First-principles data

trigonal CaMg₅P₄ (space group P3̄m1) by DFT-PBEsol => elastic Debye temperature θD 474.0 K
monoclinic NOSb (space group Cc) by GLLB-SC => theoretical minimum direct band gap 3.471 eV
Ba2AlTaO6 (space group Pmmm), on the lattice of Pb2AlTaO6 by DFT-r2SCAN => theoretical band-gap energy 1.24 eV
wurtzite CSi, -0.5% uniaxial deformation along [112̄0] by DFT-PBEsol => lowest ω_opt(Γ) (< 0 if imaginary) 252.9 cm⁻¹, average lattice thermal conductivity at 300 K 507.6 W/m-K, basal-plane (⊥ c) lattice thermal conductivity at T = 300 K 535.0 W/m-K, κL,c(300 K) 452.7 W/m-K, Tr(κL)/3 at 300 K with zero isotopic mass variance 575.5 W/m-K; vs measured: CSi (6H, P63mc): thermal conductivity = 4.9 W/(cm K) (single crystal, in the basal plane, 300 K, n-type, N impurity 1e17 per cm3, longitudinal heat flow); unstrained CSi (6H, P63mc): thermal conductivity = 273 W/(m K) (single crystal, along c, 300 K, semi-insulating); unstrained CSi (hexagonal (listed as wurtzite), P63mc): thermal conductivity = 4.9 W/(cm K), or 490 W/(m K)